Computed values

Formula & System & Functional & Remark & Result \\
\hline
substrate-free Hf$_{0.5}$Zr$_{0.5}$O$_{2}$ film with a thickness of 4 cation layers, cut parallel to the (101) plane of the polar Pca21 crystal & P ∥ c, alt. Hf/Zr planes, 1×2 cell, 1 O²⁻ per 74 Å² relocated from (−) face to (+) face & r2SCAN+rVV10 & not checked against measurements; it may have no barrier to the lower form; only metastable; the k-mesh can miss a band edge & surface ionization energy at the positive end of the polarization 6.29 eV; IP on the negative side of the polarization 6.12 eV; EA of the positively polarized surface 2.45 eV; electron affinity (EA) on the face with negative polarisation charge 2.28 eV; theoretical bandgap (counting any surface states) 3.8 eV \\
substrate-free HfO$_{2}$ film with a thickness of 6 cation layers, cut parallel to the (001) plane of the polar Pca21 crystal & polar axis ∥ c, O→N substitution on the (+) face and H⁺ added on the (−) face, 1 each per cell (26 Å²) & one-shot HSE06 on r2SCAN+rVV10 orbitals and geometries & not checked against measurements; sensitive to the arrangement of H; the k-mesh can miss a band edge & surface ionization energy at the positive end of the polarization 7.64 eV; IP on the negative side of the polarization 7.08 eV; EA of the positively polarized surface 2.85 eV; electron affinity (EA) on the face with negative polarisation charge 2.28 eV; theoretical bandgap (counting any surface states) 4.8 eV \\
free-standing ZrO$_{2}$ slab (parent phase: monoclinic P21/c, orientation: (110), cation layers: 8) & 1 HCl(ads) per side per cell, cell area 39 Å² & one-shot HSE06 on r2SCAN+rVV10 orbitals and geometries & not checked against measurements; sensitive to the arrangement of H; the k-mesh can miss a band edge & ionisation potential averaged over the two faces 8.72 eV; electron affinity averaged over both surfaces 3.42 eV; theoretical bandgap (counting any surface states) 5.3 eV \\